With RPBE//rev-vdW-DF2, we obtain for the reaction SiH3CH3* → SiH2CH3* + H* on Ni/Si-terminated NiSi(111) precovered with 1.9 (EtCp) per nm² (1.54 nm² cell) (remark: no saddle was found on the path; the top lies below the separated reactants or products) an energy of the proposed path's top above the separately adsorbed products of 1.35 eV.